Computed values

Calculations on the band of the O-H stretch of weakly hydrogen-bonded OH bonded to Si and Zn (one mode per cell) at the reacting site after the step Zn-O-H* + Hf(NMe2)4 → Zn-O-Hf(NMe2)3* + HNMe2 (earlier: ZnMe2 binds at O-H and loses Me as CH4, then H2O replaces the grafted group's Me with OH, releasing CH4) on α-cristobalite SiO2(101) with 4.9 single silanols per nm² (1.6 nm² cell) with rev-vdW-DF2 (remark: such values missed their lab check in r2SCAN+rVV10; the product may have lower forms) yield an ω_harm of 3460 cm^-1.